Simulation summary

Within Boltzmann equation in r2SCAN+U, NaCuO2 (C2/m) (temperature: 300) is found to have an orientation-averaged phonon thermal conductivity at T = 300 K from r²SCAN+U Boltzmann transport calculations of 18.93 W/m-K, a smallest principal value of the r2SCAN+U lattice thermal conductivity tensor at 300 K of 5.86 W/m-K, a r2SCAN+U anisotropy ratio (max/min) of the lattice thermal conductivity at 300 K of 7, an average frequency-normalised phonon broadening at 300 K at the r2SCAN+U level of 1.8 % and a coherence fraction κC/κL at 300 K (r2SCAN+U, BTE) of 1.11 %.
Cs7TlNi8Cr12O48 (R3) (temperature: 300) was studied in Boltzmann equation in r2SCAN+U (remark: without scattering by spins), where its orientation-averaged phonon thermal conductivity at T = 300 K from r²SCAN+U Boltzmann transport calculations equals 0.91 W/m-K, its κ_lat along the lowest-conductivity axis (T = 300 K, BTE, r²SCAN+U) equals 0.89 W/m-K and its ratio of maximum to minimum directional lattice thermal conductivity at 300 K from the Boltzmann transport equation with r2SCAN+U equals 1.07.
Within Boltzmann equation in r2SCAN+U, Na2BiNi2V3O12 (I41/acd) (temperature: 300) (remark: without scattering by spins) is found to have an orientation-averaged phonon thermal conductivity at T = 300 K from r²SCAN+U Boltzmann transport calculations of 1.50 W/m-K, a κ_lat along the lowest-conductivity axis (T = 300 K, BTE, r²SCAN+U) of 1.42 W/m-K and a ratio of maximum to minimum directional lattice thermal conductivity at 300 K from the Boltzmann transport equation with r2SCAN+U of 1.08.
Within Boltzmann equation in r2SCAN+U, WBO3 (R-3c) (temperature: 300, grain: 20) (remark: without scattering by spins) is found to have an orientation-averaged phonon thermal conductivity at T = 300 K from r²SCAN+U Boltzmann transport calculations of 35.24 W/m-K, a κ_lat along the lowest-conductivity axis (T = 300 K, BTE, r²SCAN+U) of 33.54 W/m-K, a ratio of maximum to minimum directional lattice thermal conductivity at 300 K from the Boltzmann transport equation with r2SCAN+U of 1.08 and an orientationally averaged lattice contribution to the thermal conductivity for a crystallite size of 20 nm at 300 K (DFT+U, r2SCAN functional) of 8.1 W/m-K.